r2SCAN+rVV10 predicts that Se_Ge substitutional impurity in free-standing monolayer GeSe with a puckered honeycomb lattice (remark: the same atoms are lower as another defect; such values missed their lab check) has a (0/+) thermodynamic transition level above the valence band edge of -0.23 eV, a (0/+) thermodynamic transition level below the conduction band edge of 1.84 eV, a defect level ε(+1/0) with respect to the vacuum level of -5.22 eV, a (-/0) thermodynamic transition level above the valence band edge of 0.77 eV, a (-/0) thermodynamic transition level below the conduction band edge of 0.84 eV and a defect level ε(0/-1) with respect to the vacuum level of -4.22 eV.
r2SCAN with semicore states predicts that a Ga atom (bonded to 5 O at 1.83 to 2.04 Å) in a-In-Ga-O (cation ratio In:Ga = 1:5) (pristine structure from quench run 1) (remark: such values missed their lab check; a learned potential made the glass) has a nuclear quadrupole coupling constant C_Q of ⁷¹Ga of -26.9 MHz.
ωB97X-D3(BJ) gives gaseous PCl2(SMe) (name: dichloro(methanethiolato)phosphine) a net Hirshfeld charge on the P atom of 0.18 e, a Hirshfeld partial charge on each chlorine atom of -0.09 e and a Hirshfeld charge on the methanethiolato ligand of 0.00 e.
hybrid DFT (HSE06) gives Bi<sub>Mg</sub> in rock-salt magnesium oxide (remark: spin-orbit coupling matters here, and is left out; a charge may not be stable; the host's gap may be too narrow) a (2+/3+) thermodynamic transition level above the valence band edge of 1.45 eV, a (2+/3+) thermodynamic transition level below the conduction band edge of 5.09 eV, a (+/2+) thermodynamic transition level above the valence band edge of 1.67 eV and a (+/2+) thermodynamic transition level below the conduction band edge of 4.87 eV.
hybrid DFT (HSE06) predicts that C on O's site next to F on O's site in β-Ga2O3 [C2/m] (charge 0, spin 1/2, on the O site with 3 Ga at a mean 1.91 Å and the O site with 3 Ga at a mean 1.87 Å, about C1 symmetry, nucleus: C with 3 Ga at 1.87 to 1.89 Å, part of the defect and with the most spin) (remark: this charge is never the stable one) has an isotropic HFCC for ¹³C of 79.5 MHz, an axial component b of the carbon-13 hyperfine tensor (A∥ = a + 2b) of 70.5 MHz, an integrated spin magnetization in the atom's Voronoi volume of 0.814 electrons, an integrated s spin density inside the atomic PAW sphere of 0.025 electrons and a p contribution to the site's PAW-sphere spin magnetisation of 0.398 electrons.
unimolecular rate theory on r2SCAN-D4//PBE0-D3(BJ) gives gaseous SiI(CH3)3 (10 Pa in N<sub>2</sub> diluent (100 Pa)) (remark: the same calculation in ωB97M-V missed its lab check on main-group rates; faster routes may be missing) a log10 of the total unimolecular decomposition rate constant in s⁻¹ at 100 °C, one-step channels of -25.8, a log10 of the total unimolecular decomposition rate constant in s⁻¹ at 200 °C, one-step channels of -16.7, a log10 of the total unimolecular decomposition rate constant in s⁻¹ at 300 °C, one-step channels of -11.0, a log10 of the total unimolecular decomposition rate constant in s⁻¹ at 400 °C, one-step channels of -7.2 and a temperature giving a total first-order rate constant of 0.01 s⁻¹ for one-step unimolecular decomposition of 590 °C.
r2SCAN+rVV10 predicts that a surface Ni atom (bonded to 4 Si, and to As of the adsorbate; 0.1 Å above the adsorbate-free surface's top heavy atom) beside reacted AsH3 (split into AsH (on Ni and Si) and 2 × H (on Si)) on bare (010) surface of NiSi (space group Pnma, b < a and b < c) (adsorbed at an areal density of 0.89/nm²) (remark: the thin slab distorts; the surface is metastable, as it has a lower form; other products may be lower) has a min. Ni-Si bond distance of 2.25 Å, a longest Ni–Si bond length of 2.37 Å and a length of the Ni-As bond to the adsorbed species of 2.40 Å.
r2SCAN+rVV10 predicts that WF<sub>6</sub> adsorbed on clean Ge(100)-(2×2), primitive cell, buckled dimers (molecular adsorption, coverage 0.78 nm⁻²) (remark: this method missed its lab check; partly dissociated, with a bond stretched by over 18%) has an E<sub>slab</sub>+ads − E<sub>slab</sub> − E<sub>ads</sub>,free of -0.72 eV.
HSE06 on r2SCAN geometries gives interstitial Al in amorphous CaMgSi<sub>2</sub>O<sub>6</sub> (lowest-energy site per supercell, averaged over supercells) (remark: not checked against measurements; a learned potential made the glass) a (+/3+) thermodynamic transition level above the valence band edge of 3.85 eV.
r2SCAN-D4//ωB97X-D3(BJ) predicts that the gas-phase dissociative ionization e⁻ + TaOCl2 → TaCl2 + O⁺ + 2 e⁻ (remark: not checked against measurements; a ground state's spin is unsure) has a thermochemical threshold at 0 K of 21.92 eV.
RPBE-D3//r2SCAN+rVV10 predicts that adsorption structure of WOCl<sub>4</sub> on bare, non-hydroxylated α-Al<sub>2</sub>O<sub>3</sub>(0001) (coverage 0.73 per nm², reacted: split into WOCl2 (on Al and O) and 2 × Cl (on Al), 2 W-Cl bonds opened) (remark: not checked against measurements; other products may be lower) has an adsorption energy of the reacted state relative to the gas-phase molecule (negative if exothermic) of -3.37 eV.
harmonic transition-state theory on rev-vdW-DF2 predicts that the reaction TaBr5* + H* → TaBr4* + HBr* on Al-terminated Al3Ta(110) (remark: this method missed its lab check on barriers; close to its periodic image, so may depend on the cell's size; probably too high; only an estimate, as no saddle converged) has a common logarithm of the rate constant of the forward reaction in s⁻¹ per site, at 200 °C and unit coverages of 10.8, a common logarithm of the rate constant of the forward reaction in s⁻¹ per site, at 300 °C and unit coverages of 11.5, a common logarithm of the rate constant of the forward reaction in s⁻¹ per site, at 400 °C and unit coverages of 12.0 and a 300 °C reverse rate constant per site at unit coverages, log10(k/s⁻¹) of 11.7.